First-principles data

## the reaction SiH4* → SiH3* + H* on Ir(211) precovered with 1.6 acac per nm², 1.82 nm² cell, acac: acetylacetonate
r2SCAN+rVV10//rev-vdW-DF2 results
remark: the same calculation in rev-vdW-DF2 missed its lab check on clean surfaces' barriers; the layer rearranges into a lower form than its reference; it may split as it lands; the layer has a lower arrangement that the search missed; counts from the reactant's rearranged layer; the search may have missed a lower arrangement of the layer; the saddle is mainly another motion than the bond's breaking; further bonds break past the saddle
barrier height from the adsorbed reactant to the transition state: 0.33 eV

## SiH3CH3* → SiH2CH3* + H* on the Si-terminated tetragonal WSi2(112) surface with 4.0 N(CH3)2/nm² preadsorbed, 1.24 nm² of surface per periodic cell
optB88-vdW//rev-vdW-DF2 results
remark: not checked against measurements
reaction energy E_rxn, non-interacting separate adsorbates: -0.56 eV

## interstitial H in amorphous In-Ga-Zn oxide (In:Ga:Zn = 5:1:6), 162-atom sample no. 2
HSE06 (relaxed in HSE06) + transition-state theory with r2SCAN prefactors results
remark: a learned potential made the glass; the activation energy is too high, to judge by measurements
log₁₀(D₀ / cm² s⁻¹) for charge state +1, 100–400 °C: -2.1

## surface reaction SiI3CH3* → CH3* + SiI3* on the Si termination of HfSi(210) indexed with b < c < a
rev-vdW-DF2 results
remark: this method missed its lab check; an adsorbate has partly split; it probably has a faster way to split; only an estimate, as no saddle converged
barrier height from the adsorbed reactant to the transition state: 0.76 eV

## H interstitial near the o-HfO2(100)/a-SiO2 interface, 6.4 Å into the amorphous SiO2 from interface 1, bonded to 1 O at charge +1, bonded to 1 Si at charge -1, Fermi level at the VBM of orthorhombic HfO2, against H2 molecules
DFT-r2SCAN results
remark: one site in one model; its depth differs with its charge; not checked against measurements
E^f (q = -1): 5.13 eV

## CuCl2 (001) surface, reaction Cu* + 2 Cl* + Hacnac(g) → Cu vacancy + CuCl(acnac)(g) + HCl(g) (acnac = 4-iminopent-2-en-2-olate) at a top Cu atom (originally bonded to 4 Cl), simulation cell with a 1.67 nm² cross-section parallel to the surface
r2SCAN+rVV10 results
remark: this method missed its lab check on which materials etch; a lower magnetic state may exist
overall energy of reaction per atom etched: 3.00 eV

## the reaction Mo(CH2CHCH2)4* → Mo(CH2CHCH2)3(CH2CHCH)* + H* on Mo(110) precovered with 9.1 NH per nm², 1.75 nm² cell
optB88-vdW//rev-vdW-DF2 results
remark: the same calculation in rev-vdW-DF2 missed its lab check on clean surfaces' barriers; the layer has a lower arrangement that the search missed; the layer rearranges into a higher form than its reference, and a lower one may exist; a lower path may have been missed; any barrier to entering the layer is left out
transition-state energy referenced to the vapour-phase reactant: -0.20 eV

## Ge(100)-(2×1), with one H on each dimer atom, etch step (*Ge)2GeCl2 → the surface without it + GeCl2(g) (GeCl2 leaving; once the site has reacted with 1 HCl), 1.28 nm² cell
r2SCAN+rVV10 results
shift in the out-of-plane dipole per cell relative to the pre-step surface (positive toward vacuum, after reaction and loss of any volatile product): 0.18 e Å

## clean (0001) surface of β-Si3N4, surface Si atom (bonded to 3 N, and to N of the adsorbate; 0.3 Å below the adsorbate-free surface's top heavy atom; one of 3 alike) beside intact adsorbed Ti(NMe2)4, adsorption density 0.67 nm⁻²
r2SCAN ΔSCF on r2SCAN+rVV10 geometries results
remark: its lab check passed, but had no case like this; the surface is metastable, as it has a lower form; at best metastable, as a reacted form is lower
Si 2p3/2 BE (vs. E_vac of the adsorbate-free surface, one-point calibration to experiment): 106.79 eV
Si 2p3/2 CLS relative to the substrate component: -0.02 eV
initial-state component of the Si 2p3/2 binding energy shift with respect to the substrate line: 0.09 eV
core-hole screening contribution to the Si 2p3/2 BE shift relative to the substrate signal: -0.11 eV

## MgO [Fm-3m], Li on Mg's site next to Na on Mg's site, charge -1, spin 1/2, about Cs symmetry, nucleus: Mg with 6 O at 2.03 to 2.14 Å, 2.03 Å from the atom with the most spin
PBEsol on HSE06 geometries results
remark: HSE06, which gave the structure, may spread the hole too far; the isotropic part lacks core polarization
isotropic part of the ²⁵Mg hyperfine tensor: 2.20 MHz
anisotropic ²⁵Mg hyperfine coupling constant b (A∥ = a + 2b): -0.23 MHz

## reaction [Mg(C2H7O7P2)(H2O)4]⁺(aq) ⇌ [Mg(C2H6O7P2)(H2O)4](aq) + H⁺(aq), ligand, in any protonation state: 1-hydroxyethane-1,1-diphosphonate
r2SCAN-D4/SMD//B3LYP-D4 with no outer waters and a literature proton hydration energy results
remark: the same calculation in ωB97M-V/SMD missed its lab check; the method's mean absolute error on like measurements is 4.0 log units
negative base-10 logarithm of the acid dissociation constant at 25 °C: -0.4

## rearranged form of fluorinated β-Ga2O3(010), with terminal F and bridging F, recoil ejection of O from the surface, T = 0 K, cell area A = 1.37 nm², E_recoil = 9.664 eV, outward and ⊥ surface, O bound to 3 substrate Ga atoms, height −1.75 Å relative to the topmost atom, single trajectory
r2SCAN molecular dynamics results
restoring force on O at 5.08 fs: 3.34 eV/Å
restoring force on O at 10.68 fs: 5.36 eV/Å
restoring force on O at 16.34 fs: 5.75 eV/Å
restoring force on O at 25.75 fs: 1.95 eV/Å
restoring force on O at 38.05 fs: 1.25 eV/Å
restoring force on O at 53.85 fs: 0.58 eV/Å